cadmium hafnate(001) surface in C2/m, 14.1 Å thick film | r2SCAN meta-GGA | CBM depth below vacuum: 3.33 eV
SnSb2Te4 in R-3m, sheet, 2 layers | rVV10 | CBM depth below vacuum: 4.45 eV